Simulation summary

crystal & functional & remark & minimum bond length from adsorbed-species oxygen to surface rhodium [Å] & maximum O-O bond length within the adsorbate [Å] \\
\hline
O$_{3}$_ads on rhodium (211) & rev-vdW-DF2 & some starts fell apart, so it may be short-lived & 1.93 & 1.41 \\